DFT results

LDA gives AsS (C2/c) (remark: doubtful: it includes the strain energy of another functional's geometry) a ΔE (vs. P21/c phase) of 8.06 meV atom⁻¹. revTPSS gives rutile HfO2 (P4_2/mnm) a ΔE (vs. P21/c phase) of 60.81 meV atom⁻¹. LDA predicts that ZrSe2 (P4_2/nmc) (remark: doubtful: it includes the strain energy of another functional's geometry) has a ΔE (vs. P21/c phase) of 180.0 meV atom⁻¹. PBE+D3(BJ) predicts that ZrS2 (P-3m1) has a ΔE (vs. P21/c phase) of -7.63 meV atom⁻¹. vdW-DF-cx predicts that rutile TiO2 (P42/mnm) has a ΔE (vs. P21/c phase) of 0.23 meV atom⁻¹. PBE+D3(BJ) gives Bi2O3 (P-4b2) (remark: doubtful: it includes the strain energy of another functional's geometry) a ΔE (vs. P21/c phase) of 287.5 meV atom⁻¹. rSCAN predicts that NbNO (C2/m) (remark: doubtful: it includes the strain energy of another functional's geometry) has a ΔE (vs. P21/c phase) of 56.15 meV atom⁻¹. rigid-ion Morse (force field) predicts that polar orthorhombic ZrO2 has a ΔE (vs. P21/c phase) of -5.28 meV atom⁻¹. PET-OMat-S (machine-learned potential) gives WO3 (P4/nmm) (remark: doubtful) a ΔE (vs. P21/c phase) of -0.56 meV atom⁻¹. MACE-MPA-0 (machine-learned potential) gives RbH2PO4 (I-42d) a ΔE (vs. P21/c phase) of 3.09 meV atom⁻¹. PBE+D3 gives Ag2Te (I4/mmm) (remark: doubtful: it includes the strain energy of another functional's geometry) a ΔE (vs. P21/c phase) of 73.64 meV atom⁻¹. PET-OMat-S (machine-learned potential) gives Na3YCl6 (R-3) a ΔE (vs. P21/c phase) of -2.54 meV atom⁻¹. rev-vdW-DF2 gives MoO3-II (P2_1/m) a ΔE (vs. P21/c phase) of 28.49 meV atom⁻¹. LAK predicts that Ca2GeO4 (P-3m1) (remark: doubtful: it includes the strain energy of another functional's geometry) has a ΔE (vs. P21/c phase) of 162.2 meV atom⁻¹. PET-OMat-S (machine-learned potential) predicts that FeTaO4 (Cmm2) (remark: not the ground state) has a ΔE (vs. P21/c phase) of -11.02 meV atom⁻¹.